Computed values

At the r²SCAN+rVV10 level, rhombohedral Sb$_2$TeSe$_2$ in R3m shows a C$_{11}$ of 87.1 GPa, a C$_{12}$ of 24.2 GPa, a C$_{13}$ of 19.1 GPa, a C$_{33}$ of 36.1 GPa, a C$_{44}$ of 18.1 GPa and a C$_{14}$ of -9.1 GPa.

At the r²SCAN+rVV10 level, rhombohedral sodium cerium bromide (Na$_2$CeBr$_6$) in R-3 shows a C$_{15}$ of -2.0 GPa.

At the r2SCAN level, triclinic silver tantalum vanadium sulfide (Ag$_2$TaV$_2$S$_6$) in P-1 shows a C$_{45}$ of 2.2 GPa, a C$_{46}$ of 0.9 GPa and a C$_{56}$ of -0.4 GPa.

At the r2SCAN level, tetragonal intermetallic La$_2$CuAu$_3$Al$_4$ in P-4m2 shows a C$_{11}$ of 168 GPa, a C$_{12}$ of 52.0 GPa, a C$_{13}$ of 82.5 GPa, a C$_{33}$ of 141 GPa, a C$_{44}$ of 38.5 GPa and a C$_{66}$ of 31.4 GPa.

At the r2SCAN level, triclinic CsH$_3$P$_2$O$_7$·H$_2$O in P-1 shows a C$_{11}$ of 49.0 GPa, a C$_{12}$ of 11.8 GPa, a C$_{13}$ of 9.6 GPa, a C$_{22}$ of 42.7 GPa, a C$_{23}$ of 14.4 GPa and a C$_{33}$ of 30.4 GPa.

At the r2SCAN level, hexagonal Ca$_3$Ag$_3$AsP$_2$ in P-62m shows a C$_{11}$ of 124 GPa, a C$_{12}$ of 38.6 GPa, a C$_{13}$ of 45.9 GPa, a C$_{33}$ of 132 GPa and a C$_{44}$ of 46.6 GPa.

According to r2SCAN, tetragonal magnesium rhodium aluminum boride (Mg$_2$Rh$_5$AlB$_2$) in P4/mbm has a C$_{11}$ of 323 GPa, a C$_{12}$ of 136 GPa, a C$_{13}$ of 112 GPa, a C$_{33}$ of 411 GPa, a C$_{44}$ of 93.1 GPa and a C$_{66}$ of 103 GPa.

At the r2SCAN level, monoclinic ruthenium iridium silicide (RuIrSi$_2$) in Cm shows a C$_{44}$ of 84.2 GPa, a C$_{55}$ of 155 GPa, a C$_{66}$ of 102 GPa, a C$_{15}$ of -53.6 GPa, a C$_{25}$ of -1.8 GPa and a C$_{35}$ of 0.1 GPa.

According to r2SCAN, tetragonal intermetallic Mg$_4$NbPt$_5$ in P4/mmm has a C$_{11}$ of 270 GPa, a C$_{12}$ of 69.3 GPa, a C$_{13}$ of 124 GPa, a C$_{33}$ of 193 GPa, a C$_{44}$ of 94.8 GPa and a C$_{66}$ of 61.4 GPa.

At the r²SCAN+rVV10 level, monoclinic C$_4$H$_2$CoN$_2$O$_5$S in P2$_1$ shows a C$_{11}$ of 42.9 GPa, a C$_{12}$ of 20.8 GPa, a C$_{13}$ of 27.5 GPa, a C$_{22}$ of 40.7 GPa, a C$_{23}$ of 27.7 GPa and a C$_{33}$ of 137 GPa.

According to r2SCAN, triclinic yttrium silver tungsten oxide (YAgW$_2$O$_8$) in P-1 has a C$_{44}$ of 27.6 GPa, a C$_{55}$ of 61.7 GPa, a C$_{66}$ of 53.2 GPa, a C$_{14}$ of 2.4 GPa, a C$_{15}$ of -9.4 GPa and a C$_{16}$ of -33.7 GPa.

At the r2SCAN level, orthorhombic intermetallic Ni$_3$Cu in Imm2 shows a C$_{11}$ of 333 GPa, a C$_{12}$ of 114 GPa, a C$_{13}$ of 166 GPa, a C$_{22}$ of 354 GPa, a C$_{23}$ of 128 GPa and a C$_{33}$ of 327 GPa.